First-principles data

RbYOS (Pmm2); r²SCAN; conduction-band effective mass: 0.48 m_0
Sr2HfTiO6 (P4/mmm), +1.5% strain applied along the [100] axis; CHGNet 0.3.0+D3(BJ) (machine-learned potential); mean atomic volume: 13.1 Å^3/atom